First-principles data

Within r²SCAN on r²SCAN+rVV10 geometries, one CO molecule in normal-density amorphous SiO<sub>2</sub> generated by bond switching (remark: not checked against measurements; the glass is a bond-switching model) is found to have a solution energy at the most stable site (relative to the free gas, negative if bound, median of 5 cells) of -0.08 eV.

Within r²SCAN on r²SCAN+rVV10 geometries, one Ar atom in porous organosilicate glass (SiCOH) with a CH3:Si ratio of 2:3 (Si<sub>27</sub>C<sub>18</sub>O<sub>45</sub>H<sub>54</sub> model) (remark: not checked against measurements; the glass is a bond-switching model) is found to have a solution energy at the most stable site (relative to the free gas, negative if bound, median of 5 cells) of -0.06 eV.